Computed values

Task: estimate the GGA-PBEsol result for an ordered alloy with Ga on 1 of 6 Al sites in Al1 N1 in P6_3mc (B4 parent lattice, cell formula Al5GaN6, cell symmetry P31m, total charge 0, tensile axis [0001], uniaxial stress conditions) (remark: not checked against measurements; earlier instabilities weren't tested).
Answer: ideal tensile strength (first maximum of the true stress) 39.5 GPa, critical engineering strain εc at peak tensile stress 15 % and Δσ_ideal/σ_ideal(pure host) -3.8 %

Task: estimate the GGA-PBEsol result for an ordered alloy with B on 1 of 8 Ga sites in GaAs in F-43m (neutral Ga7BAs8 cell of symmetry F-43m, in tension along [111], other stresses relaxed) (remark: not checked against measurements; earlier instabilities weren't tested).
Answer: ideal tensile strength (first maximum of the true stress) 10.5 GPa, critical engineering strain εc at peak tensile stress 10 % and Δσ_ideal/σ_ideal(pure host) -18.5 %